DFT results

ordered MoS0.5Se1.5, freestanding sheet, uniaxially strained by +1.6% along a shortest lattice vector by HSE06@PBE (remark: doubtful) → electron affinity 3.34 eV
Ge2S3Se, sheet by DFT-PBEsol (remark: doubtful) → electron affinity 5.65 eV
ordered Hf0.5Zr0.5Se2, freestanding sheet, uniaxially strained by +3% along a shortest lattice vector by rVV10 → electron affinity 5.11 eV
zirconium disulfide (ZrS2), freestanding sheet by DFT-PBEsol → electron affinity 5.35 eV
GeBiSbTe4, sheet, +2% uniaxial strain in its plane, at right angles to a shortest lattice vector, other dimensions held by DFT-PBE (remark: doubtful) → electron affinity 5.05 eV
SrBrI, freestanding sheet by PW91 → electron affinity 2.41 eV
molybdenum diselenide (MoSe2), freestanding sheet, at the lattice parameters of MoS2 by DFT-PBEsol → electron affinity 3.82 eV
SnPtS2Se2, freestanding sheet, uniaxially strained in-plane by +2%, normal to a shortest lattice vector by DFT-PBEsol (remark: doubtful) → electron affinity 4.56 eV